{"formula": "ordered Sc0.5Al0.5N", "sg": "Pna2_1, no. 33", "case": "neutral N monovacancy (VN) (site 2 of 2), 32-site supercell, all Δμ = 0 relative to the elemental phases", "xc": "r²SCAN+rVV10", "remark": "doubtful: it includes the strain energy of another functional's geometry", "defect formation energy [eV]": 5.27}
{"formula": "ordered Si0.75Ge0.25O2", "sg": "Cmmm, no. 65", "case": "neutral Si monovacancy (VSi) (site 1 of 2), 24-site supercell, all Δμ = 0 relative to the elemental phases", "xc": "revPBE", "remark": "doubtful: it includes the strain energy of another functional's geometry", "defect formation energy [eV]": 13.22}
{"formula": "zinc-blende ZnS", "sg": "F-43m", "case": "neutral Zn interstitial, 32-atom cell, Zn-rich", "xc": "PBE", "defect formation energy [eV]": 3.71}
{"formula": "In4P3N", "sg": "P-43m, no. 215", "case": "neutral P monovacancy (VP), 32-site supercell, all Δμ = 0 relative to the elemental phases", "xc": "PBE", "defect formation energy [eV]": 1.75}
{"formula": "NbSn2S4Se2", "sg": "P3m1, no. 156", "case": "neutral antisite S on the Se sublattice (SSe) (next to 3 Nb), 36-site supercell, all Δμ = 0 relative to the elemental phases", "xc": "r²SCAN", "remark": "doubtful: it includes the strain energy of another functional's geometry", "defect formation energy [eV]": -0.30}
{"formula": "ordered Mg0.5Hg0.5Se", "sg": "P3m1, no. 156", "case": "neutral antisite Se on the Hg sublattice (SeHg), 36-site supercell, all Δμ = 0 relative to the elemental phases", "xc": "PBEsol", "remark": "doubtful: it includes the strain energy of another functional's geometry", "defect formation energy [eV]": 2.06}
{"formula": "Ge5C", "sg": "P-1, no. 2", "case": "neutral C monovacancy (VC), 24-atom supercell, Ge-rich conditions", "xc": "SevenNet-l3i5 (machine-learned potential)", "defect formation energy [eV]": 1.06}
{"formula": "NbWTe4", "sg": "P-6m2, no. 187", "case": "neutral Te monovacancy (VTe) (next to 3 Nb), 24-site supercell, all Δμ = 0 relative to the elemental phases", "xc": "rev-vdW-DF2", "defect formation energy [eV]": 2.08}
{"formula": "MgNiH2", "sg": "P4/mmm, no. 123", "case": "neutral Ni monovacancy (VNi), biaxial ε∥ = +1%, (001) plane in the ordered lattice's basis, cell size 32 atoms, μi at pure-element values", "xc": "MACE-MPA-0 (machine-learned potential)", "defect formation energy [eV]": 0.34}
{"formula": "Sn2GeSi", "sg": "P3m1", "case": "neutral Sn vacancy (next to 4 Sn), 32-atom cell, from the pure elements", "xc": "RPBE", "remark": "doubtful: it includes the strain energy of another functional's geometry", "defect formation energy [eV]": -0.01}
{"formula": "Nb3MoCN2", "sg": "I4mm, no. 107", "case": "neutral antisite N on the C sublattice (NC), 35-site supercell, all Δμ = 0 relative to the elemental phases", "xc": "r²SCAN", "defect formation energy [eV]": -1.33}
{"formula": "ScGa2N3", "sg": "P3m1, no. 156", "case": "neutral interstitial Li atom (Li_i), 48-site supercell, all Δμ = 0 relative to the elemental phases", "xc": "WC", "remark": "doubtful: it includes the strain energy of another functional's geometry", "defect formation energy [eV]": 1.97}